{"formula": "HfTiVInC", "sg": "No. 47", "xc": "SevenNet-0 (machine-learned potential)", "remark": "doubtful: the cell and its end members may not have kept one structure", "energy relative to the composition-weighted average of HfTi₂InC and HfV₂InC in their P4/mmm forms [meV atom⁻¹]": -11.94}